Calculated properties

DFT (PBEsol) predicts that the (100) face of MoN2W in Imm2, orthorhombic (5.7 Å film) has an electron work function of 4.5 eV.
DFT-LDA predicts that the (010) face of Al4TaTi in Amm2, orthorhombic (7.7 Å film) has an electron work function of 4.5 eV.
BLYP gives Te-site Br (next to 1 Al and 2 In) in a sheet of Al2In2Se3Te3 (1 in 6) an electron work function of 4.5 eV.
DFT (PBEsol) gives a (111) film of HfIr3 (about 9 Å thick) an electron work function of 4.9 eV.
DFT (PBE) predicts that the (110) face of gallium antimonide (GaSb) in P4/mmm, tetragonal (8.7 Å film) has an electron work function of 4.4 eV. Experiment gives GaSb (F-43m) a work function of 4.55 eV (single crystal, (110) face, p-type).
DFT (PBEsol) predicts that the (001) face of HfMoSi in Pnma, orthorhombic (8.1 Å film) has an electron work function of 4.4 eV.
PW91 gives the (001) surface of rock-salt TiN in Fm-3m (6.4 Å film) an electron work function of 2.9 eV. Measurements on TiN (Fm-3m) find a work function of 3.75 eV.
DFT (PBEsol) predicts that a (110) film of Cu2InLa (about 7 Å thick, with Pd for the outermost In) has an electron work function of 3.2 eV.